[rev-vdW-DF2] Al(CH₃CH(CH₂)CH₃)3Br adsorbate on the Al-terminated ZrAl₃(110) surface (D0₂₃ structure): shortest Br-Al distance (adsorbate Br, surface Al) = 2.50 angstrom, intramolecular Al–Br bond length of the adsorbed species = 2.61 angstrom, maximum Al–C bond distance in the adsorbate = 2.05 angstrom, longest carbon-carbon bond length in the adsorbate = 1.55 angstrom